First-principles data

K2NiF4-type dicalcium silicate (strained +3% in shear between [001] and [100]) was studied in PBEsol (remark: without LO-TO splitting), where its highest zone-center phonon equals 737 cm⁻¹. MgSn4Se5 [R-3m] (-1% biaxial strain in the (0001) plane) was studied in PBEsol (remark: without LO-TO splitting), where its highest zone-center phonon equals 232 cm⁻¹.